- gas-phase reaction Al(C2H5)2Cl → Al(C2H5)(CH2)Cl + CH3: ωB97M(2)//PBE0-D3(BJ) (remark: not checked against measurements) reaction enthalpy at 298 K 350.7 kJ/mol
- gas-phase reaction Al(CH3CH(CH2)CH3)2(CH2CHCH2) → Al(CH3CH(CH2)CH3)(CH2CHCH2) + CH3CH(CH2)CH3: ωB97M-V//PBE0-D3(BJ) (remark: not checked against measurements) reaction enthalpy at 298 K 326.5 kJ/mol
- gas-phase reaction RuHBr2 → RuBr + HBr: ωB97M-V//PBE0-D3(BJ) (remark: not checked against measurements; unsure, as CCSD(T) disagrees; spin-orbit coupling is treated only roughly) reaction enthalpy at 298 K 185.5 kJ/mol, Gibbs energy of reaction at 298 K and 1 bar 149 kJ/mol, Gibbs energy of reaction at 500 K and 1 bar 123 kJ/mol, Gibbs energy of reaction at 700 K and 1 bar 97 kJ/mol
- InCl$_3$ + CH$_3$ → InCl$_2$ + CH$_3$Cl (abstraction, gas phase): CCSD(T)//ωB97X-D3(BJ) reaction enthalpy at 298 K 16.9 kJ/mol
- gas-phase reaction HfBr4 + HF → HfFBr3 + HBr: CCSD(T)//PBE0-D3(BJ) reaction enthalpy at 298 K -23.1 kJ/mol
- gas-phase reaction PH2(NHtBu) → PH2(NH2) + Me2C=CH2: ωB97M-V//PBE0-D3(BJ) (remark: not checked against measurements) reaction enthalpy at 298 K 70.7 kJ/mol, Gibbs energy of reaction at 298 K and 1 bar 17 kJ/mol, Gibbs energy of reaction at 500 K and 1 bar -19 kJ/mol, Gibbs energy of reaction at 700 K and 1 bar -55 kJ/mol
- gas-phase reaction GeCl$_4$ + HI → GeCl$_3$I + HCl: PW6B95-D3(BJ)//ωB97X-D3(BJ) reaction enthalpy at 298 K -10.4 kJ/mol
- gas-phase ligand-exchange reaction InF$_3$ + SiH$_3$N(CH$_3$)$_2$ → In(N(CH$_3$)$_2$)F$_2$ + SiH$_3$F: PW6B95-D3(BJ)//ωB97X-D3(BJ) (remark: not checked against measurements) reaction enthalpy at 298 K -50.5 kJ/mol
- gas-phase reaction Hacac → CH3C(O)CHCCH2 + H2O, Hacac: acetylacetone (enol): ωB97M-V//PBE0-D3(BJ) (remark: not checked against measurements) reaction enthalpy at 298 K 169.2 kJ/mol
- gas-phase reaction CH3C(CH3)NCCH → CH3C(CH2)NCCH + H: RPBE//PBE0-D3(BJ) reaction enthalpy at 298 K 326.6 kJ/mol
- gas-phase reaction Ru(C2H5)Cp(CO)2 + HOSiH2OSiH2OH → Ru(OSiH2OSiH2OH)Cp(CO)2 + C2H6, second reactant: a molecular model of a pair of neighbouring silanols; surface modeled: silica: r²SCAN-D4//ωB97X-D3(BJ) (remark: not checked against measurements) reaction enthalpy at 298 K -27.4 kJ/mol
- gas-phase reaction Al(CH3)3 → Al(CH3)2 + CH3: ωB97M(2)//PBE0-D3(BJ) (remark: not checked against measurements) reaction enthalpy at 298 K 351.8 kJ/mol